Calculated properties

| formula | system | method | remark | fraction of the bulk out-of-plane polarization retained at the center of the film [%] |
|---|---|---|---|---|
| MFM capacitor at 0 V (ferroelectric: tetragonal P4mm PbTiO$_{3}$ (001), both electrodes: Pt (001)) | 13 cation planes thick, ending in TiO2, fcc Pt strained to fit the film, abrupt single-domain model | r2SCAN+rVV10 | not checked against measurements; a band edge is near the Fermi level in r2SCAN+rVV10, so carriers may spill into the film | 91 |